Calculated properties

Formula  System  Theory  Remark  Transition level ε(+/-) measured down from the CBM [eV]  E$_{CBM}$ − ε(+1/-1), with any energy-lowering hop made in each charge state [eV]
an O vacancy holding one H in amorphous InGaZnO4 of low density (5.53 g/cm³)  mean over sites  HSE06 (relaxed in HSE06)  a learned potential made the glass; not checked against measurements; the RPA puts such levels lower in energy; some of its traps are shallow in r2SCAN, and may ionise in a larger cell  -0.44  -0.56